Simulation summary

| Compound | Case | Functional | Remark | Fermi contact hyperfine parameter a of ¹¹⁵In [MHz] | Anisotropic ¹¹⁵In hyperfine interaction constant b (A∥ = a + 2b) [MHz] |
|---|---|---|---|---|---|
| InP | complex formed by a P vacancy and substitutional S on the P site, charge +1, spin 1/2, about C1 symmetry, nucleus: In with 3 P at 2.56 to 2.62 Å and 1 In at 3.23 Å, 4.08 Å from the atom with the most spin | HSE06 | this charge is never the stable one; the isotropic part lacks core polarization | 993 | 39.5 |
| bixbyite In2O3 | complex formed by substitutional Mo on the In site and substitutional Ga on the In site, charge +1, spin 1, on the In site with 6 O at a mean 2.18 Å and the In site with 6 O at a mean 2.19 Å, about C1 symmetry, nucleus: In with 6 O at 2.16 to 2.27 Å, 3.38 Å from the atom with the most spin | HSE06 | the isotropic part lacks core polarization | 112 | 1.67 |